Calculated properties

crystal, symmetry, case, theory, result
Zn7Sb2O12, C2/c, "neutral O vacancy, O-rich", DFT-r2SCAN, E_form 3.49 eV
Ga7 Os1 Pt8 Sn8, F-43m, -, DFT-r2SCAN, compression modulus 124 GPa
Mg1 Pd16 Si15, Cm, -, DFT-r2SCAN, rigidity modulus 60 GPa; Young's modulus of elasticity 160 GPa
C2 Si1 Zr3, P6_3/mmc, -, DFT-r2SCAN, compression modulus 175 GPa